## clean Mo(110) surface, F atom (in C4F4; bonded to C; one of 2 alike) of reacted hexafluorobutadiene (split into C4F4 (on Mo) and 2 × F (on Mo)), coverage 0.89 per nm²
r2SCAN ΔSCF on r2SCAN+rVV10 geometries results
remark: not checked against measurements; other products may be lower
shift in fluorine 1s binding energy, referred to the vacuum level by adding the adsorbate-free surface's work function, from that of C-bonded F lying 1.31 Å from its heavy neighbor in C4F6 vapor: -4.10 eV
initial-state part of the F 1s shift (relative to F bonded to C in gaseous C4F6, 1.31 Å from its heavy neighbour, after adding the adsorbate-free surface's work function): -1.46 eV
final-state (screening) part of the F 1s shift (relative to F bonded to C in gaseous C4F6, 1.31 Å from its heavy neighbour, after adding the adsorbate-free surface's work function): -2.64 eV